r²SCAN+rVV10 predicts that the band of the antisymmetric Si-O stretch of O bonded to Mg and two Si (one mode per cell) at the reacting site after the step Mg-O-H* + HfCl4 → Mg-O-HfCl3* + HCl (earlier: MgCp2 binds at O-H and loses Cp as CpH, then H2O replaces the grafted group's Cp with OH, releasing CpH) on α-cristobalite SiO2(101) with a single-silanol density of 4.9 nm⁻² (lateral cell size 1.6 nm²) (remark: the product may have lower forms) has a bond length averaged over the stretching bonds of 1.652 Å and a Cartesian force constant of the bonded pair projected onto the bond axis of 20.5 eV/Å².
rev-vdW-DF2 gives the band of the antisymmetric N-H stretch of hydrogen-bonded NH2 bonded to Si (mixed with the antisymmetric N-H stretch of weakly hydrogen-bonded NH2 bonded to Si; one mode per cell) at the reacting site after the step Ru(dmbd)(CO)3 → Ru(dmbd)(CO)2* + CO (dmbd = 2,3-dimethylbutadiene) on (0001) surface of β-Si3N4 bearing 6.0 NH2 and 6.0 NH per square nanometer (lateral cell size 1.5 nm²) (remark: the product may have lower forms) a bond length averaged over the stretching bonds of 1.018 Å.
r²SCAN+rVV10 predicts that the band of the symmetric Si-Cl stretch of Cl bonded to Si (mixed with the Si-Si stretch of SiH bonded to two Cl and Si; one mode per cell) at the reacting site after the step SiHCl3(g) → SiHCl2* + Cl* (at the two atoms of one dimer (bare Si and bare Si)) on otherwise Cl-covered Si(001)-2×1 (2.4 nm² cell) (remark: the product may have lower forms) has a bond length averaged over the stretching bonds of 2.037 Å, a Cartesian force constant of the bonded pair projected onto the bond axis of 15.7 eV/Å² and a weight of the assigned motion in the band of 65 %.
PBEsol gives the band of the symmetric Rh-F stretch of F bonded to three Rh (one mode per cell) at the reacting site after the step MoF6 → MoF5* + F* on bare (111)-oriented Rh (lateral cell size 1.0 nm²) (remark: the product may have lower forms) a bond length averaged over the stretching bonds of 2.210 Å.
rev-vdW-DF2 gives the band of the symmetric Si-O stretch of O bonded to C and Si (mixed with the O-C stretch of CH2 bonded to C and O; Ga-O stretch of O bonded to Ga and Si; one mode per cell) at the reacting site after the step O-H* + Si(OEt)4 → O-Si(OEt)3* + EtOH on a-InGaZnO4 (6.9 OH/nm²) (lateral cell size 1.2 nm²) (remark: one small patch, and a learned potential made the glass; the product may have lower forms) a bond length averaged over the stretching bonds of 1.650 Å.
rev-vdW-DF2 predicts that the band of the Al-C stretch of CH3 bonded to Al and Hf (mixed with the Al-O stretch of OH bonded to Al and Hf; one mode per cell) at the reacting site after the step O-H* + AlMe3 → O-AlMe2* + CH4 on hydroxylated monoclinic HfO2(-111) with terminal and bridging OH densities of 2.3 and 2.3 nm⁻² respectively (lateral cell size 1.3 nm²) (remark: the product may have lower forms) has a bond length averaged over the stretching bonds of 2.021 Å.
rev-vdW-DF2 predicts that the band of the antisymmetric N-C stretch of CH3 bonded to N (the higher in wavenumber of 2 such; 2 modes per cell) at the reacting site after the step N-H* + Hf(NMe2)4 → N-Hf(NMe2)3* + HNMe2 on AlN(10-10) surface with each top-layer Al capped by one NH2 and each top-layer N by one H (lateral cell size 0.9 nm²) (remark: the product may have lower forms) has a bond length averaged over the stretching bonds of 1.451 Å.
r²SCAN+rVV10 predicts that the band of the antisymmetric C-H stretch of CH3 bonded to N (mixed with the antisymmetric C-H stretch of CH3 bonded to Si; the higher in wavenumber of 2 such; 2 modes per cell) at the reacting site after the step SiMe2(NMe2)2 → SiMe2(NMe2)* + NMe2* on clean α-Al2O3(0001) surface (lateral cell size 1.4 nm²) (remark: other bonds also changed, which the equation doesn't show; the product may have lower forms) has a bond length averaged over the stretching bonds of 1.091 Å, a Cartesian force constant of the bonded pair projected onto the bond axis of 30.7 eV/Å² and a weight of the assigned motion in the band of 76 %.